At the r²SCAN level, Nb2CaO4 in Pbcm shows a maximum directional lattice thermal conductivity at room temperature from the Boltzmann transport equation with r2SCAN of 34.39 W/m-K and a proportion of κ_lat remaining with grain-boundary scattering in 50 nm grains at room temperature (r²SCAN meta-GGA) of 43.5 %.

At the r²SCAN level, BeZnGe2As4 in I-4 shows a maximum directional lattice thermal conductivity at room temperature from the Boltzmann transport equation with r2SCAN of 29.40 W/m-K.

At the r²SCAN level, CdCu2SiTe2S2 in Fmm2 shows a maximum directional lattice thermal conductivity at room temperature from the Boltzmann transport equation with r2SCAN of 2.72 W/m-K.

At the r²SCAN level, Dy2TeSe2 in Immm shows a maximum directional lattice thermal conductivity at room temperature from the Boltzmann transport equation with r2SCAN of 4.35 W/m-K.

According to r²SCAN, wurtzite-derived Mg2SbN3 has a maximum directional lattice thermal conductivity at room temperature from the Boltzmann transport equation with r2SCAN of 47.82 W/m-K.

According to r²SCAN, BaGeTeO6 in P312 (temperature: 300) has a maximum directional lattice thermal conductivity at room temperature from the Boltzmann transport equation with r2SCAN of 10.12 W/m-K, an average lattice thermal conductivity κ_L at room temperature without isotope scattering (Boltzmann transport equation, r2SCAN) of 8.41 W/m-K, a relative weight of four-phonon processes in the scattering of heat-conducting phonons at room temperature (r2SCAN Boltzmann transport) of 5.4 %, a κ-weighted median phonon MFP (r2SCAN, BTE, 300 K) of 27.3 nm, a κ_lat along the a axis at room temperature from the phonon Boltzmann equation in r2SCAN of 10.12 W/m-K and a lattice contribution to the thermal conductivity along b at room temperature (Boltzmann transport, r2SCAN meta-GGA) of 10.12 W/m-K.

According to r²SCAN, Mg3MnTe4 in P-43m (temperature: 300, grain: 50) (remark: without scattering by spins) has a maximum directional lattice thermal conductivity at room temperature from the Boltzmann transport equation with r2SCAN of 12.49 W/m-K, an average lattice thermal conductivity κ_L at room temperature without isotope scattering (Boltzmann transport equation, r2SCAN) of 12.89 W/m-K, a κ_lat along the a axis at room temperature from the phonon Boltzmann equation in r2SCAN of 12.49 W/m-K, a lattice contribution to the thermal conductivity along b at room temperature (Boltzmann transport, r2SCAN meta-GGA) of 12.49 W/m-K and a lattice thermal conductivity κ_L in the c direction at room temperature from the phonon BTE with the r2SCAN functional of 12.49 W/m-K.

According to r²SCAN, trirutile MgBi2O6 has a maximum directional lattice thermal conductivity at room temperature from the Boltzmann transport equation with r2SCAN of 13.86 W/m-K and a r2SCAN isotope effect P = (κ_pure − κ_nat)/κ_nat on the lattice thermal conductivity at room temperature of 0.3 %.

According to r²SCAN, Be3ZnTe4 in R3m has a maximum directional lattice thermal conductivity at room temperature from the Boltzmann transport equation with r2SCAN of 27.76 W/m-K and a r2SCAN isotope effect P = (κ_pure − κ_nat)/κ_nat on the lattice thermal conductivity at room temperature of 17.2 %.

At the r2SCAN+rVV10 level, Hf2N2S in Immm shows a maximum directional lattice thermal conductivity at room temperature from the Boltzmann transport equation with r2SCAN of 19.46 W/m-K.

At the r²SCAN level, CaSrP2 in P-62m shows a maximum directional lattice thermal conductivity at room temperature from the Boltzmann transport equation with r2SCAN of 5.53 W/m-K.

At the r²SCAN level, InAlSb2 in P-4m2 shows a maximum directional lattice thermal conductivity at room temperature from the Boltzmann transport equation with r2SCAN of 18.45 W/m-K and a r2SCAN isotope effect P = (κ_pure − κ_nat)/κ_nat on the lattice thermal conductivity at room temperature of 0.82 %.